compound	space group	functional	remark	net magnetic moment [μB/atom]
Na2Si7As6	P21/m	r²SCAN+rVV10	-	0.00
CdIn6SnP8	F-43m	r²SCAN+rVV10	-	0.00
KB4O6	R-3	r²SCAN	-	0.00
gallium chromium telluride (GaCr8Te16)	P3m1	r²SCAN+rVV10	the magnetic order is undecided	0.00
calcium zirconium carbide (Ca11ZrC24)	C2/m	r²SCANh	-	0.00
ZnAl3GeN5	Cm	r²SCAN	-	0.00
Li2Pd2Be intermetallic	Immm	r²SCAN	-	0.00
Ag7ZnGa7TcTe4S12	P1	r²SCAN	-	0.00
Ni18Ge7Si2	R3m	r²SCAN	-	0.00
ZrOSe	P213	r²SCAN+rVV10	-	0.00
Fe3AlTe2	P63/mmc	r²SCAN	the magnetic order is undecided	1.23
HgZn34PtTe36	Cm	r²SCAN+rVV10	the magnetic order is undecided	0.03
Cu16Cd8Sn7MoTe24Se7Br	Cm	r²SCAN+rVV10	the magnetic order is undecided	0.05
nickel indium telluride (Ni3In6Te)	Fmm2	r²SCAN	-	0.00
KGe3TaO9	P-6c2	r²SCAN	-	0.00
SrB2Se4	Cccm	r²SCAN	-	0.00